Simulation summary

1. monoclinic P21/c HfO2 co-doped with Sc (6.25%) and P (6.25%) on the cation sublattice, zero pressure, one Hf28Sc2P2O64 SQS: r²SCAN+rVV10 (remark: not checked against measurements) min(apc, bpc, cpc) 5.132 Å, intermediate pseudocubic lattice parameter 5.134 Å, longest edge of the pseudocubic cell 5.329 Å
2. monoclinic P21/c Hf0.5Zr0.5O2 with 18.8% cation-site Pr doping and 4.69% of O sites vacant for charge compensation, zero pressure, one Hf13Zr13Pr6O61 SQS: HSE (remark: not checked against measurements; the monoclinic phase is strongly distorted) min(apc, bpc, cpc) 5.244 Å, intermediate pseudocubic lattice parameter 5.262 Å, longest edge of the pseudocubic cell 5.396 Å
3. antipolar orthorhombic Pbca Hf0.5Zr0.5O2 with an uncompensated oxygen-vacancy concentration of 1.56% of O sites, εxx = εyy = 0% referred to the polar phase's (111) plane, this phase's own lowest-energy orientation, one SQS realization, Hf16Zr16O63: r²SCAN+rVV10 (remark: not checked against measurements) min(apc, bpc, cpc) 5.022 Å, intermediate pseudocubic lattice parameter 5.057 Å, longest edge of the pseudocubic cell 5.243 Å
4. Y/W co-doped tetragonal HfO2 (P42/nmc) with 6.25% Y and 3.12% W on the cation sites, zero pressure, one Hf29Y2WO64 SQS: LDA (remark: not checked against measurements; the tetragonal cell has distorted in this method) min(apc, bpc, cpc) 5.044 Å, intermediate pseudocubic lattice parameter 5.063 Å, longest edge of the pseudocubic cell 5.068 Å
5. polar o-HfO2 with 6.25% of the cations replaced by Y and 1.56% of the O sites left vacant as compensation, εxx = εyy = +1% referred to the polar phase's (001) plane, this phase's own lowest-energy orientation, one SQS realization, Hf30Y2O63: r²SCAN+rVV10 (remark: not checked against measurements) min(apc, bpc, cpc) 5.011 Å, intermediate pseudocubic lattice parameter 5.085 Å, longest edge of the pseudocubic cell 5.297 Å
6. Sr/Nb co-doped tetragonal Hf0.5Zr0.5O2 (P42/nmc) with 6.25% Sr and 12.5% Nb on the cation sites, zero pressure, one Hf13Zr13Nb4Sr2O64 SQS: GGA-PBEsol (remark: not checked against measurements; the tetragonal cell is distorted, and is tetragonal only on average) min(apc, bpc, cpc) 5.079 Å, intermediate pseudocubic lattice parameter 5.100 Å, longest edge of the pseudocubic cell 5.290 Å
7. lanthanum- and chlorine-doped ZrO2 in the nonpolar Pbcn o-phase (6.25% of cation sites and 3.12% of anion sites, respectively), zero pressure, one Zr30La2O62Cl2 SQS: r²SCAN (remark: not checked against measurements) min(apc, bpc, cpc) 5.086 Å, intermediate pseudocubic lattice parameter 5.268 Å, longest edge of the pseudocubic cell 5.648 Å
8. antipolar o-phase (Pbca) of HfO2 in which C replaces 1.56% of the host anions and charge-balancing vacancies take up 1.56% of the O sublattice, Hf32CO62 cell at its equilibrium lattice parameters: r²SCAN (remark: not checked against measurements) min(apc, bpc, cpc) 5.011 Å, intermediate pseudocubic lattice parameter 5.084 Å, longest edge of the pseudocubic cell 5.232 Å
9. non-polar orthorhombic (Pbcn) HfO2 with Mg on 3.12% of the cation sites, compensating vacancies on 1.56% of the O sites and uncompensated vacancies on 1.56% of the O sites, stress-free, one quasi-random Hf31MgO62 cell: GGA-PBEsol (remark: not checked against measurements) min(apc, bpc, cpc) 4.911 Å, intermediate pseudocubic lattice parameter 5.191 Å, longest edge of the pseudocubic cell 5.687 Å
10. Y/W co-doped tetragonal Hf0.5Zr0.5O2 (P42/nmc) with 6.25% Y and 3.12% W on the cation sites, zero pressure, one Zr15Hf14Y2WO64 SQS: LDA (remark: not checked against measurements) min(apc, bpc, cpc) 5.031 Å, intermediate pseudocubic lattice parameter 5.060 Å, longest edge of the pseudocubic cell 5.094 Å
11. nonpolar orthorhombic Pbcn polymorph of HfO2 at an La cation fraction of 6.25% and a compensating O-vacancy site fraction of 1.56%, εxx = εyy = -2% referred to the polar phase's (001) plane, this phase's own lowest-energy orientation, one SQS realization, Hf30La2O63: GGA-PBEsol (remark: not checked against measurements) min(apc, bpc, cpc) 4.943 Å, intermediate pseudocubic lattice parameter 5.154 Å, longest edge of the pseudocubic cell 5.696 Å
12. Pca2₁ Hf0.5Zr0.5O2, εxx = εyy = -2% referred to the polar phase's (101) plane, this phase's own lowest-energy orientation, one SQS realization, Hf16Zr16O64: r²SCAN+rVV10 (remark: not checked against measurements) min(apc, bpc, cpc) 4.939 Å, intermediate pseudocubic lattice parameter 5.055 Å, longest edge of the pseudocubic cell 5.249 Å
13. tetragonal (P42/nmc) Hf0.5Zr0.5O2 with La on 6.25% of the cation sites and W on 3.12% of the cation sites, stress-free, one quasi-random Zr15Hf14La2WO64 cell: r²SCAN+rVV10 (remark: not checked against measurements) min(apc, bpc, cpc) 5.106 Å, intermediate pseudocubic lattice parameter 5.129 Å, longest edge of the pseudocubic cell 5.203 Å
14. polar orthorhombic Hf0.5Zr0.5O2 (space group 29) with a cation-site Sn fraction of 6.25%, εxx = εyy = 0% referred to the polar phase's (111) plane, this phase's own lowest-energy orientation, one SQS realization, Hf15Zr15Sn2O64: r²SCAN+rVV10 (remark: not checked against measurements) min(apc, bpc, cpc) 5.034 Å, intermediate pseudocubic lattice parameter 5.062 Å, longest edge of the pseudocubic cell 5.257 Å
15. Zn:ZrO2 in the antipolar Pbca phase, 3.12 cation% Zn, with compensating V_O on 1.56% of O sites, εxx = εyy = 0% referred to the polar phase's (001) plane, this phase's own lowest-energy orientation, one SQS realization, Zr31ZnO63: r²SCAN (remark: not checked against measurements) min(apc, bpc, cpc) 5.049 Å, intermediate pseudocubic lattice parameter 5.070 Å, longest edge of the pseudocubic cell 5.280 Å
16. monoclinic P21/c HfO2 with 12.5% cation-site Ho doping and 3.12% of O sites vacant for charge compensation, zero pressure, one Hf28Ho4O62 SQS: HSE (remark: not checked against measurements) min(apc, bpc, cpc) 5.173 Å, intermediate pseudocubic lattice parameter 5.200 Å, longest edge of the pseudocubic cell 5.329 Å
17. polar orthorhombic (Pca21) Hf0.5Zr0.5O2 with Al on 6.25% of the cation sites and Ta on 6.25% of the cation sites, clamped to the polar phase's (001) plane at -2% biaxial strain, in its own lowest orientation, one quasi-random Hf14Zr14Al2Ta2O64 cell: LDA (remark: not checked against measurements) min(apc, bpc, cpc) 4.859 Å, intermediate pseudocubic lattice parameter 5.089 Å, longest edge of the pseudocubic cell 5.205 Å
18. polar o-Hf0.5Zr0.5O2 with 6.25% of the cations replaced by Mg and 3.12% of the O sites left vacant as compensation, εxx = εyy = +2% referred to the polar phase's (111) plane, this phase's own lowest-energy orientation, one SQS realization, Hf15Zr15Mg2O62: r²SCAN (remark: not checked against measurements) min(apc, bpc, cpc) 5.101 Å, intermediate pseudocubic lattice parameter 5.138 Å, longest edge of the pseudocubic cell 5.240 Å
19. Ca/Ta co-doped tetragonal Hf0.5Zr0.5O2 (P42/nmc) with 3.12% Ca and 6.25% Ta on the cation sites, zero pressure, one Zr15Hf14Ta2CaO64 SQS: HSE (remark: not checked against measurements; the tetragonal cell is distorted, and is tetragonal only on average) min(apc, bpc, cpc) 5.089 Å, intermediate pseudocubic lattice parameter 5.091 Å, longest edge of the pseudocubic cell 5.174 Å
20. monoclinic P21/c HfO2 co-doped with La (3.12%) and P (3.12%) on the cation sublattice, zero pressure, one Hf30LaPO64 SQS: r²SCAN (remark: not checked against measurements) min(apc, bpc, cpc) 5.142 Å, intermediate pseudocubic lattice parameter 5.168 Å, longest edge of the pseudocubic cell 5.374 Å
21. polar o-Hf0.5Zr0.5O2 with 3.12% of the cations replaced by Be and 1.56% of the O sites left vacant as compensation, εxx = εyy = 0% referred to the polar phase's (001) plane, this phase's own lowest-energy orientation, one SQS realization, Zr16Hf15BeO63: r²SCAN+rVV10 (remark: not checked against measurements) min(apc, bpc, cpc) 5.038 Å, intermediate pseudocubic lattice parameter 5.081 Å, longest edge of the pseudocubic cell 5.244 Å
22. Hf0.5Zr0.5O2 (monoclinic, P21/c) with anion-site fractions of 3.12% N and 3.12% F, zero pressure, one Hf16Zr16O60N2F2 SQS: HSE (remark: not checked against measurements) min(apc, bpc, cpc) 5.152 Å, intermediate pseudocubic lattice parameter 5.185 Å, longest edge of the pseudocubic cell 5.319 Å
23. polar orthorhombic (Pca21) Hf0.5Zr0.5O2 with Ca on 6.25% of the cation sites and compensating vacancies on 3.12% of the O sites, clamped to the polar phase's (111) plane at 0% biaxial strain, in its own lowest orientation, one quasi-random Hf15Zr15Ca2O62 cell: LDA (remark: not checked against measurements) min(apc, bpc, cpc) 5.005 Å, intermediate pseudocubic lattice parameter 5.059 Å, longest edge of the pseudocubic cell 5.196 Å
24. non-polar orthorhombic (Pbcn) HfO2 with La on 12.5% of the cation sites and compensating vacancies on 3.12% of the O sites, with the dopants filling adjacent cation planes in turn, normal to the polar phase's c axis, Hf28La4O62 cell at its equilibrium lattice parameters: r²SCAN+rVV10 (remark: not checked against measurements) min(apc, bpc, cpc) 5.016 Å, intermediate pseudocubic lattice parameter 5.224 Å, longest edge of the pseudocubic cell 5.572 Å
25. tetragonal (P42/nmc) HfO2 with Se on 1.56% of the anion sites, stress-free, Hf32O63Se cell: r²SCAN (remark: not checked against measurements; the tetragonal cell is distorted, and is tetragonal only on average) min(apc, bpc, cpc) 5.109 Å, intermediate pseudocubic lattice parameter 5.130 Å, longest edge of the pseudocubic cell 5.300 Å
26. Li-doped tetragonal (P42/nmc) Hf0.5Zr0.5O2 with Li on 6.25% of cation sites and compensating vacancies on 4.69% of O sites, zero pressure, one Hf15Zr15Li2O61 SQS: GGA-PBEsol (remark: not checked against measurements; the tetragonal cell is distorted, and is tetragonal only on average; nearer to cubic than to tetragonal) min(apc, bpc, cpc) 5.080 Å, intermediate pseudocubic lattice parameter 5.102 Å, longest edge of the pseudocubic cell 5.120 Å
27. cerium-doped HfO2, antipolar orthorhombic phase (Pbca), dopant concentration 12.5% of cation sites, εxx = εyy = +2% referred to the polar phase's (111) plane, this phase's own lowest-energy orientation, one SQS realization, Hf28Ce4O64: LDA (remark: not checked against measurements) min(apc, bpc, cpc) 5.068 Å, intermediate pseudocubic lattice parameter 5.096 Å, longest edge of the pseudocubic cell 5.252 Å
28. tin-doped ZrO2, antipolar orthorhombic phase (Pbca), dopant concentration 6.25% of cation sites, εxx = εyy = +2% referred to the polar phase's (111) plane, this phase's own lowest-energy orientation, one SQS realization, Zr30Sn2O64: GGA-PBEsol (remark: not checked against measurements) min(apc, bpc, cpc) 5.075 Å, intermediate pseudocubic lattice parameter 5.110 Å, longest edge of the pseudocubic cell 5.294 Å
29. antipolar orthorhombic (Pbca) ZrO2 with N on 3.12% of the anion sites and compensating vacancies on 1.56% of the O sites, clamped to the polar phase's (001) plane at -2% biaxial strain, in its own lowest orientation, Zr32O61N2 cell: r²SCAN+rVV10 (remark: not checked against measurements) min(apc, bpc, cpc) 4.963 Å, intermediate pseudocubic lattice parameter 5.161 Å, longest edge of the pseudocubic cell 5.272 Å
30. polar o-ZrO2 with 12.5% of the cations replaced by Y and 3.12% of the O sites left vacant as compensation, εxx = εyy = +2% referred to the polar phase's (001) plane, this phase's own lowest-energy orientation, one SQS realization, Zr28Y4O62: LDA (remark: not checked against measurements) min(apc, bpc, cpc) 4.992 Å, intermediate pseudocubic lattice parameter 5.157 Å, longest edge of the pseudocubic cell 5.324 Å
31. monoclinic (P21/c) Hf0.75Zr0.25O2 with Ti on 3.12% of the cation sites, stress-free, one quasi-random Hf23Zr8TiO64 cell: r²SCAN (remark: not checked against measurements) min(apc, bpc, cpc) 5.115 Å, intermediate pseudocubic lattice parameter 5.183 Å, longest edge of the pseudocubic cell 5.299 Å
32. polar orthorhombic (Pca21) HfO2 with Gd on 6.25% of the cation sites and compensating vacancies on 1.56% of the O sites, clamped to the polar phase's (111) plane at 0% biaxial strain, in its own lowest orientation, one quasi-random Hf30Gd2O63 cell: GGA-PBEsol (remark: not checked against measurements) min(apc, bpc, cpc) 5.038 Å, intermediate pseudocubic lattice parameter 5.080 Å, longest edge of the pseudocubic cell 5.242 Å